Simulation summary

tetragonal Tl<sub>3</sub>CoF<sub>6</sub> in #139; PBE+U; V/N: 19.0 Å^3/atom
orthorhombic ordered AlP<sub>0.875</sub>As<sub>0.125</sub> in #25, +1% uniaxial strain along [010]; GFN1-xTB (tight binding); E<sub>strain</sub>: 0.632 meV/atom; uniaxial stress σ (positive in tension): 0.916 GPa
Ni3Cu3Al2 in P-4m2, -1% biaxial strain in the (110) plane; DFT (PBEsol); V/N: 11.2 Å^3/atom
Sn8C7Ge in P3m1; MACE-MPA-0 (machine-learned potential) (remark: doubtful: it includes the strain energy of another functional's geometry); ΔE<sub>f</sub>: 0.72 eV per atom
β-MnO2 in P42/mnm, +1% uniaxial strain along [001]; MACE-MPA-0 (machine-learned potential); E<sub>strain</sub>: 0.852 meV/atom; uniaxial stress σ (positive in tension): 2.772 GPa
tetragonal ordered Ca<sub>0.5</sub>Sr<sub>0.5</sub>HfO<sub>3</sub> in #123; MACE-MPA-0 (machine-learned potential); ΔE<sub>f</sub>: -3.46 eV per atom
trigonal MnFeTe<sub>2</sub> in #164, +1% biaxial strain in the (0001) plane, other dimensions held; DFT (PBEsol); N(E) within ~0.2 eV of E<sub>F</sub>: 0.531 states/eV per atom; spin polarisation of the electronic states near the Fermi level: 20.13 %; maximum site-projected spin moment: 3.481 μB; E<sub>strain</sub>: 2.091 meV/atom; ⟨σ<sub>∥</sub>⟩ (tension positive): 1.954 GPa
tetragonal ordered TiPtSi<sub>0.5</sub>Ge<sub>0.5</sub> in #115, -1.2% uniaxial strain along [100]; r2SCAN meta-GGA; lowest q = 0 optical phonon frequency ν<sub>opt</sub> (minus sign if imaginary): 114.4 cm⁻¹
trigonal IrPtO<sub>4</sub> in #164, -1.6% biaxial strain in the (0001) plane; r2SCAN+rVV10; V/N: 11.3 Å^3/atom
orthorhombic ordered Hg<sub>0.5</sub>Zn<sub>0.5</sub>S<sub>0.5</sub>Se<sub>0.5</sub> in #25, on the lattice of CdZnSSe; WC; calculated band-gap energy: 0.00 eV
chromium antimony trisulfide (CrSbS<sub>3</sub>), freestanding sheet, +2.4% biaxial strain in its plane; DFT (PBEsol) (remark: doubtful); electron work function: 4.99 eV
rhombohedral ordered Al<sub>0.5</sub>InGa<sub>0.5</sub>O<sub>3</sub> in #146; MACE-MPA-0 (machine-learned potential) (remark: without LO-TO splitting); maximum zone-center phonon frequency (no LO-TO splitting): 629 cm⁻¹